Dy2O2(SO4) (C2/c), (001) surface, ending in Dy over O, from the bulk band edges by r2SCAN (remark: 4f levels left out) → E_vac − E_CBM -0.28 eV
Zn3GaAlSe6 (R3), Se monovacancy (V_{Se}), 3a (0, 0, 0.29) by r2SCAN with HSE06 band edges (remark: further charges may be stable) → zero-phonon transition energy for hole capture by the q = +1 defect 1.66 eV, reorganisation energy λ for hole capture by a centre of charge +1 1.66 eV, mean phonon energy ħω for hole capture at q = +1 14 meV, Huang–Rhys factor (lower bound) for hole capture in the +1 charge state 119.0, classical activation barrier to radiationless hole capture at a centre of charge +1 0.00 eV